DFT results

Within PBEsol, a neutral Pd vacancy (next to 6 Nb and 6 Pd) in Nb4Pd5 [I4/mmm] (27-atom cell, Nb-rich) is found to have a formation enthalpy of 1.7 eV.
Within WC, the neutral La vacancy (V_La) in LaFeSi3 [I4mm] (pure-element reservoirs, 25-atom supercell) (remark: doubtful: it includes the strain energy of another functional's geometry) is found to have a formation enthalpy of 5.1 eV.
Se substituting for O (Se_O) (site 3 of 4) in Y5Ge2O12 [C2/m] (1 out of 24) was studied in PBEsol, where its substitution energy equals 2.4 eV.
Within PET-MAD-S 1.6 (machine-learned potential), Ba4SbBr5 [C2/m] is found to have an atomic volume of 40 Å³ per atom.
Within HISS, the neutral Sc vacancy (V_Sc) in scandium monoselenide [P6_3/mmc] (32-atom supercell) is found to have a density of electronic states g(E) within roughly 0.4 eV on either side of the Fermi level of 0.340 states/eV per atom.
Within PBEsol, Cu8Al15NiO32 [R-3m] is found to have a density of electronic states g(E) within roughly 0.4 eV on either side of the Fermi level of 0.482 states/eV per atom, a spin polarization near E_F of -66.38 % and a highest spin moment of any atom of 0.613 μ_B.
A neutral Ta-on-Li antisite in Li3BaTa4O12 [Im-3] (40-atom cell) was studied in r²SCAN, where its density of electronic states g(E) within roughly 0.4 eV on either side of the Fermi level equals 0.300 states/eV per atom.
Within HSE06, Ti substituting for W (site 2 of 7) in W13Cr3 [Amm2] (1 in 26) is found to have a substitution energy of -0.6 eV.
A free-standing 2D crystal of VSnPtS6 [Cm] (1 monolayer) was studied in r2SCAN+D3(BJ) (remark: doubtful: it includes the strain energy of another functional's geometry), where its enthalpy of formation equals -0.6 eV/atom.
Within PBEsol, Hf2FeCo3Ni3 [P1] is found to have a calculated band gap of 0.0 eV.
the Zr2ZnIn(110) surface [Pmmm] (film 7.4 angstroms in thickness) was studied in WC, where its work function Φ equals 3.8 eV.
Ga substituting for Pt (Ga_Pt) in a sheet of platinum diselenide (1 out of 12) was studied in PET-OMAD-S (machine-learned potential), where its substitution energy equals -0.1 eV.